Calculated properties

1. CrAuPd6 (P4/mmm): HSE06 (remark: not the ground state) atomic volume 15.3 Å^3/atom
2. Li3MgCr2Pd18 (I4mm): r²SCAN (remark: not the ground state) atomic volume 14.6 Å^3/atom
3. Mg2PbCl6 (P-31m), (0001) biaxial strain, ε = -1.5%: PBEsol atomic volume 24.4 Å^3/atom
4. Ga3AlBN5 (R3m): PBEsol atomic volume 10.1 Å^3/atom
5. ZrW2MoC4 (C2/m): PBEsol atomic volume 10.8 Å^3/atom
6. Mn3Al (P63/mmc): PBEsol (remark: not the ground state) atomic volume 11.5 Å^3/atom
7. ordered Mg0.5Cd0.5SiAs2 (I-4): PBEsol atomic volume 23.6 Å^3/atom
8. FePt3Ni12 (P4/mmm): EAM (force field) atomic volume 11.3 Å^3/atom
9. Hg3Cd2S5 (R3m): MACE-MPA-0+D3(BJ) (machine-learned potential) atomic volume 25.8 Å^3/atom
10. Au4ZrS4 (I-42m): PBEsol atomic volume 21.8 Å^3/atom
11. NaClF (I4/mmm), (110) biaxial strain, ε = +1.6%: PBEsol atomic volume 17.3 Å^3/atom
12. HgInGa4Te8 (P-42m): PBEsol atomic volume 31.4 Å^3/atom
13. AlMo (C2/m): r²SCAN atomic volume 15.2 Å^3/atom
14. MgLaFe2Sb2 (P-3m1): MS0 (remark: doubtful) atomic volume 20.9 Å^3/atom
15. ZrCuAl (Imma): r2SCAN+rVV10 atomic volume 16.1 Å^3/atom
16. CaZnGa3 (I-4m2): HSE06 atomic volume 19.6 Å^3/atom
17. Cr3Rh13 (Amm2), at 4 GPa: PBEsol atomic volume 13.0 Å^3/atom
18. CsCl-type PdAl, uniaxially strained by -1% along [111]: rev-vdW-DF2 atomic volume 14.3 Å^3/atom
19. ordered Cd0.6Hg0.4S0.8Se0.2 (I-4m2): r²SCAN atomic volume 26.4 Å^3/atom
20. Ti3Ag3Co2 (R-3m): PBEsol atomic volume 14.6 Å^3/atom
21. BaSrHfS4 (Cmmm): HSE06 atomic volume 26.7 Å^3/atom
22. Mg4La2AuAg (Amm2), (010) biaxial strain, ε = +2.4%: r²SCAN atomic volume 25.3 Å^3/atom
23. Sn5PbSe8 (C2/m): rVV10 atomic volume 28.1 Å^3/atom
24. ordered SrZn2Ge0.5Si1.5 (P-4m2), (001) biaxial strain, ε = -1%: OFR2 atomic volume 18.7 Å^3/atom
25. Y3CoZn2 (P4/mmm), at 3 GPa: PBEsol atomic volume 19.7 Å^3/atom
26. Li4NCl (R-3m), (10-10) biaxial strain, ε = +3%: optB88-vdW atomic volume 13.1 Å^3/atom
27. Ag4CuIn3 (P3m1), (11-20) biaxial strain, ε = +0.8%: r²SCAN atomic volume 19.1 Å^3/atom
28. CaBiSeS (R3m): optB86b-vdW atomic volume 26.1 Å^3/atom
29. Ca3AlO4F (I4/mcm): r²SCAN atomic volume 12.2 Å^3/atom
30. Mn8Sn (I4/mmm), +2% uniaxial strain along [001]: PBEsol atomic volume 11.5 Å^3/atom
31. Ti3Pd2PtIn3 (P-62m): HISS (remark: doubtful) atomic volume 17.8 Å^3/atom
32. ordered ZrS0.2Se1.8 (P3m1): rVV10 atomic volume 25.7 Å^3/atom